With B3LYP-D4/C-PCM with no outer waters, we obtain for [CoCl(OH)(H2O)4]+ in aqueous media (S = 0 state in an octahedral environment) (remark: a closed shell was kept, though an open one is lower; a species may have a lower form) a bond length r(O-H) at the H bearing the most positive charge of 0.974 Å, a zero-point vibrational energy of 310.0 kJ mol⁻¹ and a number of atoms directly bonded to the cobalt atom of 6. Calculations on [HfCl3(OH)3]2- in aqueous media (S = 0 state in an octahedral environment) with B3LYP-D4/C-PCM with no outer waters yield a bond length r(O-H) at the H bearing the most positive charge of 0.967 Å, a zero-point vibrational energy of 103.1 kJ mol⁻¹ and a number of atoms directly bonded to the hafnium atom of 6. Calculations on aqueous [Ag(NH3)(H2O)3]⁺ (roughly tetrahedral, singlet) with B3LYP-D4/C-PCM with no outer waters yield a bond length r(O-H) at the H bearing the most positive charge of 0.970 Å, a zero-point vibrational energy of 280.8 kJ mol⁻¹ and a number of atoms directly bonded to the silver atom of 4. With B3LYP-D4/C-PCM with no outer waters, we obtain for aqueous [Al(C2H3O2)(H2O)5]²⁺ (octahedral, singlet, ligand bound by 1 carboxyl O; ligand, in any protonation state: acetate) a bond length r(O-H) at the H bearing the most positive charge of 0.972 Å, a zero-point vibrational energy of 468.3 kJ mol⁻¹ and a number of atoms directly bonded to the aluminum atom of 6. Calculations on [Fe(C2H3O2)(H2O)5]+ in aqueous media (octahedral, quintet, ligand bound by 1 carboxyl O; ligand, in any protonation state: acetate) with B3LYP-D4/C-PCM with no outer waters yield a bond length r(O-H) at the H bearing the most positive charge of 0.971 Å, a zero-point vibrational energy of 450.4 kJ mol⁻¹ and a number of atoms directly bonded to the iron atom of 6. With B3LYP-D4/C-PCM with no outer waters, we obtain for [AlF(H2O)5]2+ (solvent: water) (S = 0 state in an octahedral environment) a bond length r(O-H) at the H bearing the most positive charge of 0.972 Å, a zero-point vibrational energy of 338.4 kJ mol⁻¹ and a number of atoms directly bonded to the aluminum atom of 6. Calculations on [Fe(C2H4O7P2)(H2O)4]2- in aqueous media (octahedral, quintet, ligand bound by 2 phosphoryl O, protonated at alcohol O; ligand, in any protonation state: 1-hydroxyethane-1,1-diphosphonate) with B3LYP-D4/C-PCM with no outer waters yield a bond length r(O-H) at the H bearing the most positive charge of 0.971 Å, a zero-point vibrational energy of 477.8 kJ mol⁻¹ and a number of atoms directly bonded to the iron atom of 6. With B3LYP-D4/C-PCM with no outer waters, we obtain for [Cu(C3H3NS)(H2O)3]+ in aqueous media (distorted tetrahedral, singlet, ligand bound by 1 ring N; ligand, in any protonation state: thiazole) a bond length r(O-H) at the H bearing the most positive charge of 0.970 Å, a zero-point vibrational energy of 334.9 kJ mol⁻¹ and a number of atoms directly bonded to the copper atom of 4. Calculations on the [Ce(HO2)3(H2O)3] species in an aqueous medium (roughly tricapped trigonal prismatic, doublet, ligand bound by 3 O and 3 OH, protonated at coordinated O ×3; ligand, in any protonation state: peroxide) with B3LYP-D4/C-PCM with no outer waters yield a bond length r(O-H) at the H bearing the most positive charge of 0.970 Å, a zero-point vibrational energy of 309.5 kJ mol⁻¹ and a number of atoms directly bonded to the cerium atom of 9. Calculations on [Al(C5HF6O2)(H2O)4]2+ (solvent: water) (octahedral, singlet, ligand bound by 2 carbonyl O; ligand, in any protonation state: hexafluoroacetylacetonate) with B3LYP-D4/C-PCM with no outer waters yield a bond length r(O-H) at the H bearing the most positive charge of 0.973 Å, a zero-point vibrational energy of 443.5 kJ mol⁻¹ and a number of atoms directly bonded to the aluminum atom of 6. With B3LYP-D4/C-PCM with no outer waters, we obtain for [Cr(NH3)(OH)(H2O)4]2+ (solvent: water) (spin-3/2 octahedral complex) a bond length r(O-H) at the H bearing the most positive charge of 0.973 Å, a zero-point vibrational energy of 401.2 kJ mol⁻¹ and a number of atoms directly bonded to the chromium atom of 6. Calculations on aqueous [Co(C4H5O6)(H2O)4]⁺ (octahedral, quartet, ligand bound by 1 alcohol OH and 1 carboxyl O, protonated at alcohol O, carboxyl O and coordinated alcohol O; ligand, in any protonation state: L-tartrate) with B3LYP-D4/C-PCM with no outer waters yield a bond length r(O-H) at the H bearing the most positive charge of 0.971 Å, a zero-point vibrational energy of 534.8 kJ mol⁻¹ and a number of atoms directly bonded to the cobalt atom of 6. Calculations on aqueous [RuO(NH3)(H2O)4]²⁺ (octahedral, triplet) with B3LYP-D4/C-PCM with no outer waters yield a bond length r(O-H) at the H bearing the most positive charge of 0.974 Å, a zero-point vibrational energy of 380.8 kJ mol⁻¹ and a number of atoms directly bonded to the ruthenium atom of 6. Calculations on [Zn(CH4N2O)(H2O)5]2+ (solvent: water) (octahedral, singlet, ligand bound by 1 carbonyl O; ligand, in any protonation state: urea) with B3LYP-D4/C-PCM with no outer waters yield a bond length r(O-H) at the H bearing the most positive charge of 0.972 Å, a zero-point vibrational energy of 488.5 kJ mol⁻¹ and a number of atoms directly bonded to the zinc atom of 6. With B3LYP-D4/C-PCM with no outer waters, we obtain for Co(C6H5O7)(H2O)3⁻ (aq) (octahedral, quartet, ligand bound by 1 alcohol OH and 2 carboxyl O, protonated at coordinated alcohol O; ligand, in any protonation state: citrate) a bond length r(O-H) at the H bearing the most positive charge of 0.971 Å, a zero-point vibrational energy of 499.6 kJ mol⁻¹ and a number of atoms directly bonded to the cobalt atom of 6. With B3LYP-D4/C-PCM with no outer waters, we obtain for [Fe(CN)(H2O)5]+ in aqueous media (octahedral, quintet, ligand bound by 1 C; ligand, in any protonation state: cyanide) a bond length r(O-H) at the H bearing the most positive charge of 0.971 Å, a zero-point vibrational energy of 335.7 kJ mol⁻¹ and a number of atoms directly bonded to the iron atom of 6. With B3LYP-D4/C-PCM with no outer waters, we obtain for aqueous [Ni(C6H5O2)(H2O)4]⁺ (octahedral, triplet, ligand bound by 1 phenolic O and 1 phenolic OH, protonated at coordinated phenolic O; ligand, in any protonation state: catecholate) a bond length r(O-H) at the H bearing the most positive charge of 0.971 Å, a zero-point vibrational energy of 516.5 kJ mol⁻¹ and a number of atoms directly bonded to the nickel atom of 6. Calculations on [TiF(OH)(H2O)4]2+ (solvent: water) (S = 0 state in an octahedral environment) with B3LYP-D4/C-PCM with no outer waters yield a bond length r(O-H) at the H bearing the most positive charge of 0.974 Å, a zero-point vibrational energy of 298.7 kJ mol⁻¹ and a number of atoms directly bonded to the titanium atom of 6. With B3LYP-D4/C-PCM with no outer waters, we obtain for [VO(O2)2(OH)]2- in aqueous media (roughly pentagonal pyramidal, singlet, ligand bound by 4 O; ligand, in any protonation state: peroxide) a bond length r(O-H) at the H bearing the most positive charge of 0.968 Å, a zero-point vibrational energy of 72.5 kJ mol⁻¹ and a number of atoms directly bonded to the vanadium atom of 6. Calculations on aqueous [Ni(OH)(H2O)5]⁺ (octahedral, triplet) with B3LYP-D4/C-PCM with no outer waters yield a bond length r(O-H) at the H bearing the most positive charge of 0.971 Å, a zero-point vibrational energy of 353.0 kJ mol⁻¹ and a number of atoms directly bonded to the nickel atom of 6. With B3LYP-D4/C-PCM with no outer waters, we obtain for the [Hf(H2PO2)(OH)3(H2O)2] species in an aqueous medium (distorted octahedral, singlet, ligand bound by 1 O; ligand, in any protonation state: hypophosphite) a bond length r(O-H) at the H bearing the most positive charge of 0.971 Å, a zero-point vibrational energy of 296.1 kJ mol⁻¹ and a number of atoms directly bonded to the hafnium atom of 6. With B3LYP-D4/C-PCM with no outer waters, we obtain for the [WO2Cl2(H2O)2] species in an aqueous medium (singlet state, distorted octahedral geometry) a bond length r(O-H) at the H bearing the most positive charge of 0.972 Å, a zero-point vibrational energy of 152.5 kJ mol⁻¹ and a number of atoms directly bonded to the tungsten atom of 6. With B3LYP-D4/C-PCM with no outer waters, we obtain for aqueous [FeCl(OH)(H2O)4] (octahedral, quintet) a bond length r(O-H) at the H bearing the most positive charge of 0.971 Å, a zero-point vibrational energy of 284.4 kJ mol⁻¹ and a number of atoms directly bonded to the iron atom of 6. With B3LYP-D4/C-PCM with no outer waters, we obtain for aqueous [Cu(C7H3NO4)(H2O)]⁻ (distorted T-shaped, singlet, ligand bound by 1 carboxyl O and 1 ring N; ligand, in any protonation state: dipicolinate) a bond length r(O-H) at the H bearing the most positive charge of 0.970 Å, a zero-point vibrational energy of 313.5 kJ mol⁻¹ and a number of atoms directly bonded to the copper atom of 3.